Sn at the Σ9 (114)[1-10] symmetric tilt boundary in body-centred cubic Mo, substitutional solute on the Mo site, 1.19 atoms nm⁻² by LAK + Landauer transport (remark: the same calculation in r2SCAN missed its lab check on pure metals' clean boundaries; may not be converged) → additional specific resistance due to the solute 0.002 fΩ m², specific resistance (resistance × area) 0.961 fΩ m², R̄ 53.2 %, G/A (Landauer) 0.5540 ×10¹⁵ S/m²
W at the (11-21)[1-100] symmetric tilt grain boundary in hcp Ru, substitutional solute on the Ru site, 2.39 atoms nm⁻² by PBEsol + Landauer transport (remark: the same calculation in r2SCAN missed its lab check on pure metals' clean boundaries; may not be converged) → additional specific resistance due to the solute 0.053 fΩ m², specific resistance (resistance × area) 0.451 fΩ m², R̄ 41.3 %, G/A (Landauer) 0.9159 ×10¹⁵ S/m²